TiSiC2 [P-4m2], +2% biaxial strain in the (110) plane / DFT-PBEsol (remark: doubtful: the gap is so narrow that the bands may be inverted) / electron effective mass m* 0.47 m_0